Computed values

compound	system	functional	remark	result
pristine Mo(110)	reaction Mo(PhEt)2 → C16H19Mo* + H* (by C-H scission; Mo(PhEt)2 = bis(ethylbenzene)molybdenum) at a full inhibitor layer of (dimethylamino)trimethylsilane (bound by SiMe3(NMe2) → SiC5H14N* + ½ H2; 2.0 per nm²), surface cell area 1.54 nm²	rev-vdW-DF2//r2SCAN+rVV10	not checked against measurements; an unconfirmed saddle	activation barrier (from the adsorbed state) 1.36 eV
HfF₄(100) facet	ligand transfer F* + SiCl4 → Cl* + SiFCl3, which hands Cl to a top Hf atom (originally bonded to 6 F), 1.52 nm² supercell	ωB97M-V//r2SCAN+rVV10	r2SCAN+rVV10 missed its lab check on barriers	activation barrier (from the adsorbed state) 0.86 eV; transition-state energy (relative to the separated reactants) 0.24 eV; reverse barrier (from the adsorbed products) 0.98 eV; overall barrier (largest rise from any state to a later one, desorption included) 0.86 eV
β-Si₃N₄(0001) with surface densities of 6.0 NH₂/nm² and 6.0 NH/nm²	etch step (*N)2Si(OH)2 + HCOOH(g) → (*N)Si(OCHO)(OH)2 + *NH (HCOOH breaking the Si-N back bond; once the site has reacted with 1 H2O; the site also has a dative bond to *NH2), 1.50 nm² supercell	r2SCAN+rVV10	this method missed its lab check on barriers	activation barrier (from the adsorbed state) 2.90 eV; transition-state energy (relative to the separated reactants) 2.15 eV; reverse barrier 3.17 eV
Si(100)(2×1)-H, one H atop each dimer atom	etch step (*Si)2(*SiH)SiF + HCl(g) → (*Si)2SiClF + *SiH2 (HCl breaking the Si-Si dimer bond), 1.18 nm² supercell	rev-vdW-DF2//r2SCAN+rVV10	r2SCAN+rVV10 missed its lab check on barriers	activation barrier (from the adsorbed state) 1.24 eV; transition-state energy (relative to the separated reactants) 1.03 eV; reverse barrier 2.05 eV; overall barrier (largest rise from any state to a later one) 1.24 eV
Al₂O₃ (amorphous)	reaction Al-O + H2O → Al-OH + H-O of one molecule with one Al-O bond, a single typical 1.95 Å bond between the attacked Al (bound to 5 O) and the leaving O (bound to 3 Al, angles to the bond 98° and 121°)	rev-vdW-DF2 on r2SCAN+rVV10 geometries	barely checked against measurements; a learned potential made the glass; other bonds change too; probably about 0.2 eV too low, to judge by coupled cluster on molecules; the search is unsure in glasses with a metal; includes the molecule's move from another atom, where it may react more easily	activation barrier (from the molecule's lowest state beside the bond) 2.33 eV
bare Si(001)-2×1 surface with one Sb atom buried just below the reaction site	reaction GeH4(g) → GeH3* + H* (dissociative adsorption) at the two atoms of one dimer (bare Si and bare Si), 2.36 nm² supercell	HSE06-D3(BJ)//r2SCAN+rVV10	r2SCAN+rVV10 missed its lab check on barriers; a barrierless path may exist; its electronic state is in doubt	activation barrier (from the adsorbed state) 0.41 eV; transition-state energy (relative to the separated reactants) -0.18 eV; reverse barrier 2.14 eV
clean (100)-oriented TiN surface	reaction ZnEt2 → C4H9Zn* + H* (by C-H scission, with the H going to the surface's N; ZnEt2 = diethylzinc), surface cell area 1.16 nm²	RPBE//r2SCAN+rVV10	r2SCAN+rVV10 missed its lab check on barriers	activation barrier (from the adsorbed state) 1.56 eV; transition-state energy (relative to the separated reactants) 1.90 eV
clean Si(001)-(2×1) surface, ε_xx = ε_yy = +3.0%	reaction C (adatom) + Si (top layer) → C (top layer) + Si (adatom) (an adatom's exchange into the top layer), 2.51 nm² supercell	r2SCAN+rVV10	not checked against measurements; a bare dimer is flat rather than buckled in some state; on this stretched face a flat dimer may be lower	activation barrier 1.00 eV; reverse barrier 1.30 eV